{"compound": "Pt-doped Ru(101̄0) (one substitutional Pt in the topmost layer)", "method": "RPBE on rescaled rev-vdW-DF2 geometries", "remark": "the same calculation in rev-vdW-DF2 missed its lab check on pure metals", "E_sub (Pt replacing Ru, solid Pt and Ru as references) [eV]": -0.77, "energy of segregation from the corresponding site 4.6 Å deep to this site (negative if favorable) [eV]": -0.70}
{"compound": "Ru in place of one Rh atom 4.3 Å below the Rh(111) surface", "method": "r²SCAN+rVV10 on rescaled rev-vdW-DF2 geometries", "remark": "the same calculation in rev-vdW-DF2 missed its lab check on pure metals; the slab may have a lower magnetic state", "E_sub (Ru replacing Rh, solid Ru and Rh as references) [eV]": 0.03}
{"compound": "substitutional B at the Nb site 1.2 Å below the Si-terminated NbSi₂(101̄2) surface", "system": "B displaced from the lattice site after relaxation", "method": "rev-vdW-DF2", "remark": "this method missed its lab check on pure metals; metastable, as the impurity lies lower away from the site", "substitutional incorporation energy (B source: gaseous BH₃ minus 3/2 H₂, Nb sink: crystalline Nb) [eV]": 2.23}
{"compound": "substitutional W at the Al site 2.1 Å below the Al/Ni-terminated NiAl(110) surface", "method": "BEEF-vdW on rescaled rev-vdW-DF2 geometries", "remark": "the same calculation in rev-vdW-DF2 missed its lab check on pure metals", "E_sub (W replacing Al, solid W and Al as references) [eV]": 2.06, "energy of segregation from the corresponding site 4.2 Å deep to this site (negative if favorable) [eV]": -0.38}
{"compound": "Zn in place of one Si atom in the top plane of the Co/Si-terminated CoSi(100) surface", "method": "BEEF-vdW on rescaled rev-vdW-DF2 geometries", "remark": "the same calculation in rev-vdW-DF2 missed its lab check on pure metals; the clean slab may be magnetic", "E_sub (Zn replacing Si, solid Zn and Si as references) [eV]": 0.86}
{"compound": "C_Si in RhSi(011) (MnP type, Si termination, depth 1.4 Å)", "system": "lattice parameters b < a < c, C moves off the lattice site on relaxation", "method": "RPBE on rescaled rev-vdW-DF2 geometries", "remark": "the same calculation in rev-vdW-DF2 missed its lab check on pure metals", "substitutional incorporation energy (C supplied by gaseous CH₄ minus 2 H₂, displaced Si going to crystalline Si) [eV]": 4.91, "energy of segregation from the corresponding site 4.2 Å deep to this site (negative if favorable) [eV]": -0.40}
{"compound": "Ta(110) slab with a single Mn-for-Ta substitution at 4.6 Å depth", "method": "rev-vdW-DF2", "remark": "this method missed its lab check on pure metals; a lower magnetic state may have been missed", "E_sub (vs. free Mn atom and solid Ta) [eV]": -3.98}
{"compound": "Cl in place of one Cu atom 4.1 Å below the Cu(111) surface", "method": "RPBE on rescaled rev-vdW-DF2 geometries", "remark": "the same calculation in rev-vdW-DF2 missed its lab check on pure metals", "substitutional formation energy E_f (μ_Cl from gaseous HCl minus 1/2 H₂, μ_Cu from bulk solid Cu) [eV]": 2.66}
{"compound": "Si in place of one Ti atom 1.0 Å below the Si-terminated C54-TiSi2(111) surface", "system": "axes chosen so that a < b < c", "method": "rev-vdW-DF2", "remark": "this method missed its lab check on pure metals; the clean surface is partly reconstructed; a whole plane shifted sideways, so it may depend on the slab's size", "E_sub (Si replacing Ti, solid Si and Ti as references) [eV]": 2.62, "energy of segregation from the corresponding site 4.7 Å deep to this site (negative if favorable) [eV]": -1.43}
{"compound": "substitutional Ru at the Ta site 1.2 Å below the Si-terminated TaSi₂(101̄2) surface", "method": "BEEF-vdW on rescaled rev-vdW-DF2 geometries", "remark": "the same calculation in rev-vdW-DF2 missed its lab check on pure metals", "E_sub (Ru replacing Ta, solid Ru and Ta as references) [eV]": -0.01, "energy of segregation from the corresponding site 4.2 Å deep to this site (negative if favorable) [eV]": -0.66}
{"compound": "C in place of one Si atom 1.5 Å below the Si-terminated CoSi2(111) surface", "method": "rev-vdW-DF2", "remark": "this method missed its lab check on pure metals; the thin clean slab is slightly more stable with its upper planes slid; a whole plane shifted sideways, so it may depend on the slab's size", "substitutional incorporation energy (C supplied by gaseous CH₄ minus 2 H₂, displaced Si going to crystalline Si) [eV]": 3.98}
{"compound": "Si-terminated NiSi₂(111) surface with one Si atom at 4.6 Å depth replaced by B", "method": "rev-vdW-DF2", "remark": "this method missed its lab check on pure metals", "substitutional incorporation energy (B source: gaseous BH₃ minus 3/2 H₂, Si sink: crystalline Si) [eV]": 0.43}
{"compound": "phosphorus incorporated at one Si lattice site 0.5 Å beneath the Si-terminated (112) surface of WSi₂ (tetragonal)", "method": "rev-vdW-DF2", "remark": "this method missed its lab check on pure metals", "substitutional incorporation energy (P source: gaseous PH₃ minus 3/2 H₂, Si sink: crystalline Si) [eV]": -0.75, "energy of segregation from the corresponding site 4.4 Å deep to this site (negative if favorable) [eV]": -0.46}
{"compound": "amorphous Ru₅₀Ti₅₀ with one Ti atom replaced by Ir", "system": "sample mean, one value per site", "method": "r2SCAN", "remark": "not checked against measurements; a learned potential made the glass; only 1 site gave a value", "energy of substitution with Ir and Ti chemical potentials taken from the bulk elements [eV]": 0.28}
{"compound": "Mo substituting for one Co atom 1.9 Å beneath the (0001) surface of ferromagnetic Co", "method": "RPBE on rescaled rev-vdW-DF2 geometries", "remark": "the same calculation in rev-vdW-DF2 missed its lab check on pure metals", "formation energy of substitutional Mo on the Co site, referenced to solid Mo and ferromagnetic solid Co [eV]": 0.69, "energy of segregation from the corresponding site 4.0 Å deep to this site (negative if favorable) [eV]": -0.02}
{"compound": "single O_Ir defect on a site 2.2 Å under the stepped (211) surface of Ir", "system": "O displaced from the lattice site after relaxation", "method": "rev-vdW-DF2", "remark": "this method missed its lab check on pure metals; metastable, as the impurity lies over 1 eV lower away from the site", "substitutional formation energy E_f (μ_O from gaseous H₂O minus H₂, μ_Ir from bulk solid Ir) [eV]": 3.52, "energy of segregation from the corresponding site 4.6 Å deep to this site (negative if favorable) [eV]": -0.62}
{"compound": "W_Al in CuAl₂(001) (θ phase, Al termination, depth 4.7 Å)", "method": "r²SCAN+rVV10 on rescaled rev-vdW-DF2 geometries", "remark": "the same calculation in rev-vdW-DF2 missed its lab check on pure metals", "E_sub (W replacing Al, solid W and Al as references) [eV]": 1.19}
{"compound": "substitutional Br at the Ru site 1.3 Å below the Al-terminated RuAl(100) surface", "method": "rev-vdW-DF2", "remark": "this method missed its lab check on pure metals; metastable, as the impurity lies over 1 eV lower away from the site", "substitutional formation energy E_f (μ_Br from gaseous HBr minus 1/2 H₂, μ_Ru from bulk solid Ru) [eV]": 3.95, "energy of segregation from the corresponding site 4.3 Å deep to this site (negative if favorable) [eV]": 0.53}
{"compound": "Ru-doped Nb(110) (one substitutional Ru in the topmost layer)", "method": "RPBE on rescaled rev-vdW-DF2 geometries", "remark": "the same calculation in rev-vdW-DF2 missed its lab check on pure metals", "E_sub (Ru replacing Nb, solid Ru and Nb as references) [eV]": -0.74, "energy of segregation from the corresponding site 4.6 Å deep to this site (negative if favorable) [eV]": 0.31}
{"compound": "substitutional P at the Si site 0.3 Å below the Ni/Si-terminated NiSi(111) surface", "system": "axis convention b < a < c", "method": "r²SCAN+rVV10 on rescaled rev-vdW-DF2 geometries", "remark": "the same calculation in rev-vdW-DF2 missed its lab check on pure metals", "substitutional incorporation energy (P source: gaseous PH₃ minus 3/2 H₂, Si sink: crystalline Si) [eV]": -0.51, "energy of segregation from the corresponding site 4.9 Å deep to this site (negative if favorable) [eV]": -0.47}
{"compound": "single C_Mo defect on a site 0.7 Å under the stepped (321) surface of Mo", "system": "C displaced from the lattice site after relaxation", "method": "RPBE on rescaled rev-vdW-DF2 geometries", "remark": "the same calculation in rev-vdW-DF2 missed its lab check on pure metals; metastable, as a structure with a displaced host atom lies lower", "substitutional incorporation energy (C supplied by gaseous CH₄ minus 2 H₂, displaced Mo going to crystalline Mo) [eV]": 2.47, "energy of segregation from the corresponding site 4.0 Å deep to this site (negative if favorable) [eV]": -1.54}
{"compound": "Al(111) slab with a single B-for-Al substitution at 2.4 Å depth", "system": "B displaced from the lattice site after relaxation", "method": "r²SCAN+rVV10 on rescaled rev-vdW-DF2 geometries", "remark": "the same calculation in rev-vdW-DF2 missed its lab check on pure metals; a whole plane shifted sideways, so it may depend on the slab's size; metastable, as a structure with a displaced host atom lies lower", "substitutional incorporation energy (B source: gaseous BH₃ minus 3/2 H₂, Al sink: crystalline Al) [eV]": 0.95, "energy of segregation from the corresponding site 4.7 Å deep to this site (negative if favorable) [eV]": -0.09}
{"compound": "Cu_Ni substitutional defect 3.8 Å beneath the Ni-terminated (100) surface of δ-Ni₂Si", "system": "axis convention b < a < c", "method": "BEEF-vdW on rescaled rev-vdW-DF2 geometries", "remark": "the same calculation in rev-vdW-DF2 missed its lab check on pure metals; the clean slab may be magnetic", "formation energy of substitutional Cu on the Ni site, referenced to solid Cu and ferromagnetic solid Ni [eV]": 0.85}
{"compound": "substitutional Ru at the Mo site 2.4 Å below the Si-terminated Mo₃Si(110) surface", "method": "rev-vdW-DF2", "remark": "this method missed its lab check on pure metals", "E_sub (Ru replacing Mo, solid Ru and Mo as references) [eV]": 0.33, "energy of segregation from the corresponding site 4.1 Å deep to this site (negative if favorable) [eV]": -0.14}
{"compound": "As in place of one Si atom 2.7 Å below the Si-terminated hexagonal MoSi2(10-11) surface", "method": "rev-vdW-DF2", "remark": "this method missed its lab check on pure metals", "substitutional incorporation energy (As source: gaseous AsH₃ minus 3/2 H₂, Si sink: crystalline Si) [eV]": -0.08, "energy of segregation from the corresponding site 4.5 Å deep to this site (negative if favorable) [eV]": -0.12}
{"compound": "B in place of one Ti atom 0.2 Å below the TiN(100) surface", "system": "B displaced from the lattice site after relaxation", "method": "rev-vdW-DF2", "remark": "this method missed its lab check on pure metals; run without spin, though it may be magnetic", "substitutional incorporation energy (B source: gaseous BH₃ minus 3/2 H₂, Ti sink: crystalline Ti) [eV]": 2.79}
{"compound": "substitutional Nb at the Al site 4.4 Å below the Al/Ir-terminated IrAl(110) surface", "method": "BEEF-vdW on rescaled rev-vdW-DF2 geometries", "remark": "the same calculation in rev-vdW-DF2 missed its lab check on pure metals", "E_sub (Nb replacing Al, solid Nb and Al as references) [eV]": 1.65}
{"compound": "Mg in place of one Si atom in the top plane of the Si-terminated PtSi(011) surface", "system": "axes b < a < c", "method": "rev-vdW-DF2", "remark": "this method missed its lab check on pure metals", "E_sub (Mg replacing Si, solid Mg and Si as references) [eV]": -0.81, "energy of segregation from the corresponding site 5.1 Å deep to this site (negative if favorable) [eV]": -0.35}
{"compound": "Al in place of one N atom 4.8 Å below the N-terminated ε-TaN(10-11) surface", "method": "rev-vdW-DF2", "remark": "this method missed its lab check on pure metals", "substitution energy (Al taken from solid Al, N returned to gaseous NH3 minus 3/2 H2) [eV]": 8.13}
{"compound": "amorphous Ru₃₇Ta₃₇N₂₆ with one Ru atom replaced by Cu", "system": "sample mean, one value per site", "method": "PBEsol on r²SCAN geometries", "remark": "not checked against measurements; a learned potential made the glass; only 2 sites gave a value", "energy of substitution with Cu and Ru chemical potentials taken from the bulk elements [eV]": 0.67}
{"compound": "Si-terminated ZrSi₂(021) surface with one Si atom at 0.4 Å depth replaced by C", "system": "axes c < a < b, C relaxes off the site", "method": "BEEF-vdW on rescaled rev-vdW-DF2 geometries", "remark": "the same calculation in rev-vdW-DF2 missed its lab check on pure metals; metastable, as the impurity lies lower away from the site", "substitutional incorporation energy (C supplied by gaseous CH₄ minus 2 H₂, displaced Si going to crystalline Si) [eV]": 3.24, "energy of segregation from the corresponding site 5.3 Å deep to this site (negative if favorable) [eV]": -1.13}
{"compound": "substitutional B at the Al site 4.3 Å below the Al/Rh-terminated RhAl(110) surface", "method": "RPBE on rescaled rev-vdW-DF2 geometries", "remark": "the same calculation in rev-vdW-DF2 missed its lab check on pure metals", "substitutional incorporation energy (B source: gaseous BH₃ minus 3/2 H₂, Al sink: crystalline Al) [eV]": 1.98}